Simulation summary

HSE06+D3(BJ) predicts that C$_{10}$H$_{10}$F$_{6}$IN$_{2}$P (space group #12) (remark: doubtful: it includes the strain energy of another functional's geometry) has an E$_{f}$ of -0.7 eV atom⁻¹.
GAM predicts that Sc2ZnAl (space group P4/mmm) has an E$_{f}$ of -0.3 eV atom⁻¹.
r2SCAN meta-GGA gives Ba$_{2}$CdSb$_{2}$ (space group #36) an E$_{f}$ of -1.1 eV atom⁻¹.
mBEEF predicts that LuNaRhSb (space group #111) (remark: doubtful: it includes the strain energy of another functional's geometry) has an E$_{f}$ of -0.5 eV atom⁻¹.
DFT (PBEsol) gives As$_{4}$CaCu$_{5}$ (space group #164) an E$_{f}$ of -0.1 eV atom⁻¹.
HSE06 hybrid DFT predicts that Ag$_{2}$CdPbS$_{3}$Te (space group #8) has an E$_{f}$ of -0.3 eV atom⁻¹.
DFT-LDA predicts that rosiaite-type O$_{6}$Sb$_{2}$Sr (remark: doubtful: it includes the strain energy of another functional's geometry) has an E$_{f}$ of -2.2 eV atom⁻¹.
DFT-LDA gives LiCo2SbSe4 (space group I-42m) (remark: doubtful: it includes the strain energy of another functional's geometry) an E$_{f}$ of -0.2 eV atom⁻¹.